Calculated properties

Formula; Theory; Remark; Migration barrier of the interstitial N (along [001]) [eV]; Migration barrier of the interstitial N (along [1-30]) [eV]
nitrogen grain-boundary diffusion along the CSL Σ5 (310)[001] symmetric tilt boundary in face-centred cubic rhodium; RPBE; the same calculation in r2SCAN missed its lab check; 0.55; 0.87